Crystal  Symmetry  Method  Result
ordered MgAl₁.₅Ga₀.₅O₄  R3̄m  r2SCAN meta-GGA  mean atomic volume 10 A^3/atom
MgAg8In2  C2/m  OFR2  near-Fermi-level density of states (DOS, window half-width ≈ 0.4 eV) 0.282 states/eV per atom